According to DFT-PBEsol, NiC2O4 in P21/c (remark: not the ground state) has a max. atomic spin moment m<sub>s</sub> of 1.605 μB.
According to N12, neutral Al<sub>i</sub> in In<sub>3</sub>Al<sub>3</sub>PAs<sub>5</sub> in R3, rhombohedral (24-atom supercell, referenced to the pure elements) (remark: doubtful: it includes the strain energy of another functional's geometry) has an energy of formation of 2.09 eV.
At the DFT-r2SCAN level, neutral As<sub>i</sub> in Ca<sub>8</sub>As<sub>5</sub>Se in I-4, tetragonal (simulation box of 28 atoms) shows a DOS within ~0.4 eV of E<sub>F</sub> of 0.222 states/eV per atom.
According to DFT-HSE06, a neutral Ge vacancy in SrMgZn2Ge2 in P-3m1 (24-atom cell) has a DOS within ~0.4 eV of E<sub>F</sub> of 0.178 states/eV per atom.
At the DFT-HSE06 level, Ir<sub>3</sub>Co<sub>4</sub>Pt (110) in P4mm, tetragonal (t<sub>film</sub> = 9.3 Å) shows a DOS within ~0.2 eV of E<sub>F</sub> of 0.463 states/eV per atom, a spin polarisation of the electronic states near the Fermi level of -42.12 % and a max. atomic spin moment m<sub>s</sub> of 2.417 μB.
According to GW (G₀W₀@r²SCAN), neutral Vac<sub>Se</sub> (next to 1 Cd, 1 Hg and 2 Pb) in PbCd<sub>2</sub>Hg<sub>2</sub>Se<sub>5</sub> in P1, triclinic (simulation box of 30 atoms) has a computed widest band gap in the vicinity of the Fermi level of 0.811 eV and a computed highest occupied to lowest unoccupied eigenvalue gap of 0.811 eV.
According to DFT-r2SCAN, ordered In<sub>0.5</sub>Sc<sub>0.5</sub>N in Pmc2<sub>1</sub>, orthorhombic has an a of 3.555 angstrom, a cell parameter along the b axis of 6.127 angstrom, a cell length c of 5.514 angstrom, a mass per unit volume of 5.193 g cm⁻³, an average nearest-neighbor distance of 2.119 angstrom and a minimum nearest-neighbour distance of 2.104 angstrom.
According to PET-OMat-S (machine-learned potential), neutral Vac<sub>N</sub> (next to 6 Mo) in Ti<sub>2</sub>Mo<sub>6</sub>CN<sub>3</sub> in C2, monoclinic (36-atom supercell, referenced to the pure elements) has an energy of formation of 1.37 eV.
According to SevenNet-l3i5 (machine-learned potential), Sc4FeBi in C2/c has a G<sub>H</sub> of 17.84 GPa, a Hill-averaged Young's modulus of 47.86 GPa, a Hill-averaged Poisson ratio of 0.341, a v<sub>L</sub> (polycrystal) of 3.658 km/s, a speed of sound (shear waves, polycrystal) of 1.795 km/s and a θ<sub>D</sub> from elastic constants of 213.4 K.
According to RS-DDH, neutral Cd<sub>Hg</sub> in Mg<sub>3</sub>Cd<sub>2</sub>HgTe<sub>6</sub> in P3m1, trigonal (simulation box of 48 atoms) has a computed widest band gap in the vicinity of the Fermi level of 1.620 eV and a computed highest occupied to lowest unoccupied eigenvalue gap of 1.620 eV.
At the HSE12 level, YPtSn in P31m, trigonal shows a DOS within ~0.4 eV of E<sub>F</sub> of 0.243 states/eV per atom.
At the DFT-PBEsol level, ordered TaW<sub>0.5</sub>Mo<sub>0.5</sub>C<sub>2</sub> in P3m1, trigonal shows an incompressibility of 347 GPa.
At the DFT-r2SCAN level, In<sub>Co</sub> in B20 CoSi (substitution level 1/16) shows an a of 4.446 angstrom, a mean distance between the dopant and its 13 nearest neighbours of 2.648 angstrom and a relative change in volume per atom of 4.400 %.
According to PBEsol+D3, In6AlGaSb8 in Amm2 has a formation energy of -0.08 eV/atom.
At the DFT-PBEsol level, the (010) surface of YSc2Hf3N6 in C2/m (14.4 Å film) shows a work function φ of 2.79 eV.
According to BEEF-vdW, Cu<sub>7</sub>GaSi<sub>2</sub> (100) in I4/mmm, tetragonal (t<sub>film</sub> = 7.9 Å) has a work function φ of 4.85 eV.